Simulation summary

With WC, we obtain for PtNiSi2 [Pmc21, no. 26] (ε = +2% along [010], all other strain components zero) (remark: doubtful: it includes the strain energy of another functional's geometry) an energy relative to the unstrained cell of 10.87 meV/atom.

Calculations on zirconia [P42/nmc, no. 137] ([001], [100] shear strain component = +3%) with PET-OMat-S (machine-learned potential) yield an energy relative to the unstrained cell of 0.539 meV/atom and a shear stress of 0.496 GPa.

Calculations on ordered Si0.25Ge0.75O2 [Immm, no. 71] (-1% (001) biaxial strain) with PBEsol+D3 yield an energy relative to the unstrained cell of 4.078 meV/atom and a mean in-plane stress, positive in tension of -7.367 GPa.

With PBEsol, we obtain for KLaC2O6 [Cm, no. 8] ((001) biaxial strain, ε∥ = +3%, ε⊥ = 0) an energy relative to the unstrained cell of 6.398 meV/atom and a mean in-plane stress, positive in tension of 2.771 GPa.

Calculations on In3V3N8 [P-6] (-2.4% biaxial strain in the (0001) plane) with PET-OMat-S+D3(BJ) (machine-learned potential) yield an energy relative to the unstrained cell of 9.454 meV/atom and a mean in-plane stress, positive in tension of -4.287 GPa.

With Tersoff (force field), we obtain for Si3C [P-4m2, no. 115] (+1.2% (001) biaxial strain) an energy relative to the unstrained cell of 2.991 meV/atom and a mean in-plane stress, positive in tension of 2.770 GPa.

With PBEsol, we obtain for Co3NiSi4 [R3, no. 146] ((0001) biaxial strain, ε∥ = -3%, ε⊥ = 0) (remark: doubtful) an energy relative to the unstrained cell of 36.46 meV/atom.

Calculations on Si5GeN8 [Pm] (-2.4% uniaxial strain along [010]) with PET-MAD-S 1.6 (machine-learned potential) yield an energy relative to the unstrained cell of 9.877 meV/atom and a uniaxial stress, positive in tension of -12.29 GPa.